First-principles data

monoclinic Ni3Sn4(100)/rhombohedral YOF(0001) interface | r2SCAN+rVV10 with HSE06 band edges (remark: this method failed a lab check: a barrier's change between two metals on one substrate) | electron injection barrier 2.56 eV | hole injection barrier 4.10 eV